Calculated properties

Formula; Space group; System; Method; Remark; Result; lab value
Ba2CoZnO2S2; #156; -; DFT-HSE06; -; "E_onset (α = 10 μm⁻¹) 3.923 eV; reflectivity at 589 nm 12.89 %; n at 589 nm 2.120; 589 nm extinction coefficient 0.000; n at 193 nm 2.514; 193 nm extinction coefficient 0.927"; -
NaBaP; F-43m; -; RS-DDH; -; "E_onset (α = 10 μm⁻¹) 2.775 eV; reflectivity at 589 nm 21.13 %; n at 589 nm 2.701; 589 nm extinction coefficient 0.000; n at 193 nm 1.393; 193 nm extinction coefficient 1.484"; -
S; Cmcm; -; HSE06+D3; -; "E_onset (α = 10 μm⁻¹) 2.487 eV; reflectivity at 589 nm 25.96 %; n at 589 nm 3.074; 589 nm extinction coefficient 0.098; n at 193 nm 1.379; 193 nm extinction coefficient 0.198"; S (Fddd): refractive index = 2.038 (native sulphur)
Al6As5Sb; Pm; -; v2-sregTM; -; "E_onset (α = 10 μm⁻¹) 2.865 eV; reflectivity at 589 nm 31.14 %; n at 589 nm 3.525; 589 nm extinction coefficient 0.032; n at 193 nm 1.193; 193 nm extinction coefficient 2.605"; -
Ag2Li2TiS4; #121; +1% uniaxial strain along [001]; DFT-r2SCAN; -; "E_onset (α = 10 μm⁻¹) 2.509 eV; reflectivity at 589 nm 24.28 %; n at 589 nm 2.943; 589 nm extinction coefficient 0.002; n at 193 nm 2.047; 193 nm extinction coefficient 0.953"; -
CO2; #166; at 1.5 GPa; r2SCAN+rVV10; -; "E_onset (α = 10 μm⁻¹) 8.318 eV; reflectivity at 589 nm 5.583 %; n at 589 nm 1.619; 589 nm extinction coefficient 0.000; n at 193 nm 1.873; 193 nm extinction coefficient 0.000"; CO2 (solid, Pa-3) at ambient pressure: refractive index = 1.41 (at 589 nm)
B2 SrTe; -; at 3 GPa; DFT-r2SCAN; -; "E_onset (α = 10 μm⁻¹) 2.143 eV; reflectivity at 589 nm 28.49 %; n at 589 nm 3.225; 589 nm extinction coefficient 0.434; n at 193 nm 1.697; 193 nm extinction coefficient 1.910"; SrTe (Fm-3m) at ambient pressure: refractive index = 2.408 (at 589 nm)
Ba3In2O6; #139; -; DFT-PBEsol; -; "E_onset (α = 10 μm⁻¹) 3.490 eV; n at 589 nm 2.161; 589 nm extinction coefficient 0.181; n at 193 nm 2.188; 193 nm extinction coefficient 1.224"; -
pyrite-type GeN2; #205; -; DFT-r2SCAN; -; "E_onset (α = 10 μm⁻¹) 3.971 eV; reflectivity at 589 nm 20.40 %; n at 589 nm 2.648; 589 nm extinction coefficient 0.000; n at 193 nm 3.293; 193 nm extinction coefficient 1.514"; -
La2PbI2; R-3m; +1% biaxial strain in the (001) plane; rev-vdW-DF2; -; "E_onset (α = 10 μm⁻¹) 0.595 eV; reflectivity at 589 nm 28.16 %; n at 589 nm 2.431; 589 nm extinction coefficient 1.329; n at 193 nm 1.031; 193 nm extinction coefficient 1.774"; -
Zn2Cd2S2SeTe; #40; -; GAM; -; "E_onset (α = 10 μm⁻¹) 2.504 eV; reflectivity at 589 nm 24.39 %; n at 589 nm 2.922; 589 nm extinction coefficient 0.277; n at 193 nm 1.936; 193 nm extinction coefficient 1.757"; -
LaScAl2O6; P-3m1; +1.5% uniaxial strain along [11-20]; DFT-HSE06; -; "E_onset (α = 10 μm⁻¹) 5.611 eV; reflectivity at 589 nm 9.984 %; n at 589 nm 1.924; 589 nm extinction coefficient 0.000; n at 193 nm 2.521; 193 nm extinction coefficient 0.446"; -
SrLaBiZrO6; R3; -; mBJ; -; "E_onset (α = 10 μm⁻¹) 5.089 eV; reflectivity at 589 nm 11.92 %; n at 589 nm 2.055; 589 nm extinction coefficient 0.000; n at 193 nm 2.534; 193 nm extinction coefficient 1.166"; -
Li2BaSiO4; #121; +2% biaxial strain in the (100) plane, other dimensions held; DFT-PBEsol; -; "E_onset (α = 10 μm⁻¹) 5.798 eV; reflectivity at 589 nm 8.939 %; n at 589 nm 1.853; 589 nm extinction coefficient 0.000; n at 193 nm 2.448; 193 nm extinction coefficient 0.328"; -
VInF3; #221; -; DFT-PBEsol; -; "E_onset (α = 10 μm⁻¹) 2.577 eV; reflectivity at 589 nm 15.71 %; n at 589 nm 2.302; 589 nm extinction coefficient 0.146; n at 193 nm 1.986; 193 nm extinction coefficient 0.828"; -
Ir4Sb4TeS3; #146; on the lattice of Ir4Bi4TeS3; DFT-PBEsol; -; "E_onset (α = 10 μm⁻¹) 1.552 eV; reflectivity at 589 nm 52.31 %; n at 589 nm 5.330; 589 nm extinction coefficient 2.153; n at 193 nm 1.538; 193 nm extinction coefficient 2.428"; -
BaAg2SnSe3Te; #1; -; MS-B86bl; -; "E_onset (α = 10 μm⁻¹) 1.911 eV; reflectivity at 589 nm 28.62 %; n at 589 nm 3.197; 589 nm extinction coefficient 0.548; n at 193 nm 1.458; 193 nm extinction coefficient 1.922"; -
perovskite CsCdF3; -; -; DD-r2SCANH; -; "E_onset (α = 10 μm⁻¹) 9.541 eV; reflectivity at 589 nm 3.574 %; n at 589 nm 1.466; 589 nm extinction coefficient 0.000; n at 193 nm 1.537; 193 nm extinction coefficient 0.000"; -
SrPdH6; R-3m; on the lattice of SrNiH6; DFT-r2SCAN; -; "E_onset (α = 10 μm⁻¹) 2.662 eV; reflectivity at 589 nm 22.01 %; n at 589 nm 2.767; 589 nm extinction coefficient 0.000; n at 193 nm 1.498; 193 nm extinction coefficient 0.938"; -
alpha-PbO2-type SnO2; Pbcn; +2.4% uniaxial strain along [001]; DFT-r2SCAN; -; "E_onset (α = 10 μm⁻¹) 4.002 eV; reflectivity at 589 nm 13.40 %; n at 589 nm 2.153; 589 nm extinction coefficient 0.060; n at 193 nm 2.235; 193 nm extinction coefficient 0.661"; unstrained SnO2 (rutile, P42/mnm): refractive index = 2 (approximate)
MgSc2SnO6; #164; -; GW (G₀W₀@HSE06); -; "E_onset (α = 10 μm⁻¹) 5.672 eV; reflectivity at 589 nm 9.995 %; n at 589 nm 1.925; 589 nm extinction coefficient 0.000; n at 193 nm 2.214; 193 nm extinction coefficient 0.318"; -
RbAgC2; #131; on the lattice of CsAgC2; DFT-r2SCAN; -; "E_onset (α = 10 μm⁻¹) 3.252 eV; reflectivity at 589 nm 9.973 %; n at 589 nm 1.923; 589 nm extinction coefficient 0.000; n at 193 nm 1.550; 193 nm extinction coefficient 0.526"; -
Au2HgSiSSe3; #8; -; DFT-PBEsol; doubtful: it relaxed to a cell whose proportions differ from the given one's by over 8%; "E_onset (α = 10 μm⁻¹) 1.602 eV; reflectivity at 589 nm 41.18 %; n at 589 nm 4.086; 589 nm extinction coefficient 1.385; n at 193 nm 1.803; 193 nm extinction coefficient 1.714"; -
Mg2Ta2O7; #12; -; DFT-r2SCAN; -; "E_onset (α = 10 μm⁻¹) 5.069 eV; reflectivity at 589 nm 10.20 %; n at 589 nm 1.938; 589 nm extinction coefficient 0.000; n at 193 nm 2.247; 193 nm extinction coefficient 0.542"; -